Calculated properties

crystal  space group  system  method  result  expt.
ZnSnWSe5 (zinc tin tungsten selenide)  P-1  -  r²SCAN+rVV10  energy of formation -0.56 eV per atom  -
Tl2S (thallous sulfide)  P63/mmc  -  r²SCAN+rVV10  density 8.01 g/cm³; energy above competing phases 25 meV/atom; cohesive energy 2.99 eV/atom  Tl2S (R-3): density 8.39 g/cm³ (298 K), cohesive energy 2.52 eV per atom (heats of formation)
CoPd5InS2 (cobalt palladium indium sulfide)  I-4m2  -  a learned potential, on a structure that the potential relaxed and DFT didn't  volume by a learned potential, on a structure that it relaxed and DFT didn't 15.56 Å³ per atom; formation energy by a learned potential, on a structure that it relaxed and DFT didn't -0.403 eV per atom; energy above rivals by a learned potential, on a structure that it relaxed and DFT didn't 65 meV per atom  -
Ca4PbTe5 (calcium lead telluride)  I4/m  -  HSE06  calculated band gap 2.32 eV  -
Sb8Se3S9  P-1  (01-1) surface  r²SCAN+rVV10  surface energy 0.29 J/m²  -
TiMn8Ir5  Cmmm  -  r2SCAN  largest atomic moment 3.62 μB; magnetisation 0.00 T; size of the spin polarisation at Fermi level 0.00 %; lead of parallel spins over the best other order -319 meV per magnetic atom  -
AgCuGeSe3  Cc  no spin  r²SCAN+rVV10  volume 23.1 Å³ per atom  -
SrCuO (strontium copper oxide)  P4/nmm  -  r2SCAN  density 5.71 g/cm³; energy above competing phases 182 meV/atom; cohesive energy 4.65 eV/atom; states at Fermi level 0.13 per eV per atom  -
Ti2Se5 (titanium selenide)  C2/m  -  r²SCAN+rVV10  net moment 0.00 μB per atom  -
CuAl3Te5 (copper aluminum telluride)  P1  -  r2SCAN  energy of formation -0.49 eV per atom  -
intermetallic ScRh3Al  C2/m  -  HSE06  calculated band gap 0.00 eV  -
Cr2Mo2N3  P63/mmc  -  r2SCAN  density 7.84 g/cm³; cohesive energy 5.26 eV/atom; states at Fermi level 0.354 per eV per atom  -